DFT-LDA predicts that Tl₂Te₅ [#87] has a formation energy of -0.03 eV/atom.
revTPSS gives CoCu2Al [P2/m] (remark: doubtful: it includes the strain energy of another functional's geometry) a formation energy of -0.13 eV/atom.
r2SCAN meta-GGA gives ordered In₀.₅Ga₀.₅As [#156] a formation energy of -0.38 eV/atom.
WC predicts that MgCdZn2S4 [Amm2] (remark: doubtful: it includes the strain energy of another functional's geometry) has a formation energy of -0.89 eV/atom.